Computed values

We ran PBEsol on tetragonal La3V3Tl2C2 (P-4m2) and found that its magnetic moment per atom is 0.55 μB/atom. We ran r2SCAN on triclinic MnFe2NiO6 (P-1) and found that its magnetic moment per atom is 0.10 μB/atom.